Calculated properties

According to RPBE//rev-vdW-DF2, scission of surface-bound MoO(C₆H₆) into surface-bound MoO and C₆H₆ on Mo(321) (remark: no saddle was found on the path) has an activation energy along the proposed path, from the adsorbed reactant of 0.33 eV.
At the RPBE//rev-vdW-DF2 level, the reaction Ru(CH3)(Cp)* → Ru(Cp)* + CH3* on Ru(0001) (remark: no saddle, as the path falls straight to the products; the top lies below the separated reactants or products) shows an activation energy along the proposed path, from the adsorbed reactant of -0.05 eV.
At the rev-vdW-DF2 level, the fragmentation of adsorbed Al(CH₃)Br₂ into AlBr₂ and CH₃ adspecies on Al-terminated Al₃Ta(110) (remark: this method missed its lab check; no saddle, and the path may rise further; the top lies below the separated reactants or products) shows an activation energy along the proposed path, from the adsorbed reactant of 0.43 eV and an E_max of the proposed path vs. gas-phase reactant of -1.65 eV.
At the optB88-vdW//rev-vdW-DF2 level, scission of surface-bound Rh(PF₃)₃ into surface-bound Rh(PF₃)₂ and PF₃ on Rh(111) (remark: the same calculation in rev-vdW-DF2 missed its lab check; a bond is so stretched that an adsorbate may be little more than its pieces; the path may not begin at the reactant's pose; no saddle, as the path falls straight to the products; the top lies below the separated reactants or products) shows an activation energy along the proposed path, from the adsorbed reactant of -0.04 eV.
According to rev-vdW-DF2, the elementary step MoOI₂* + * → MoOI* + I* on tetragonal MoSi₂(112) with Si termination (remark: this method missed its lab check; the surface itself rearranges; no saddle, as the path falls straight to the products; the top lies below the separated reactants or products) has an activation energy along the proposed path, from the adsorbed reactant of -0.08 eV.
According to rev-vdW-DF2, scission of chemisorbed Ir(PF₃) into adsorbed Ir and adsorbed PF₃ on Al/Ir-terminated IrAl(110) (remark: this method missed its lab check; no saddle, as the path falls straight to the products) has an activation energy along the proposed path, from the adsorbed reactant of 1.09 eV.
According to rev-vdW-DF2, the reaction AlCpCl2* → AlCl2* + (Cp)* on Al/Sc-terminated Al3Sc(111) (remark: this method missed its lab check; the surface itself rearranges; no saddle, as the path falls straight to the products) has an activation energy along the proposed path, from the adsorbed reactant of 0.07 eV and an E_max of the proposed path vs. gas-phase reactant of -1.87 eV.
According to optB88-vdW//rev-vdW-DF2, the reaction Ir(Cp)* → Ir* + (Cp)* on Ir(211) (remark: the same calculation in rev-vdW-DF2 missed its lab check; no saddle, and the path may rise further) has an activation energy along the proposed path, from the adsorbed reactant of 0.54 eV.
At the rev-vdW-DF2 level, decomposition of adsorbed AlH(CH₃)Cl to adsorbed AlHCl and adsorbed CH₃ on Al/Co-terminated CoAl(110) (remark: this method missed its lab check; no saddle, as the path falls straight to the products) shows an activation energy along the proposed path, from the adsorbed reactant of 0.22 eV and an E_max of the proposed path vs. gas-phase reactant of -2.51 eV.
At the r2SCAN+rVV10//rev-vdW-DF2 level, the reaction Ni(cyclo[C(CHCH3)CHCHCHCH])(EtCp)* → Ni(EtCp)* + cyclo[C(CHCH3)CHCHCHCH]* on Al/Ni-terminated NiAl(110) (remark: the same calculation in rev-vdW-DF2 missed its lab check; no saddle, as the path falls straight to the products) shows an activation energy along the proposed path, from the adsorbed reactant of 0.26 eV.
At the r2SCAN+rVV10//rev-vdW-DF2 level, Mo(cyclo[CCHCHCHCHCH])* → Mo* + cyclo[CCHCHCHCHCH]* on Si-terminated Mo₃Si(110) (remark: the same calculation in rev-vdW-DF2 missed its lab check; no saddle was found on the path) shows an activation energy along the proposed path, from the adsorbed reactant of 1.70 eV.
According to r2SCAN+rVV10//rev-vdW-DF2, SiClI₂(ads) → SiClI(ads) + I(ads) on Ni-terminated δ-Ni₂Si(100) (axes b < a < c) (remark: the same calculation in rev-vdW-DF2 missed its lab check; a bond is so stretched that an adsorbate may be little more than its pieces; the path may not begin at the reactant's pose; no saddle was found on the path) has an activation energy along the proposed path, from the adsorbed reactant of 0.03 eV.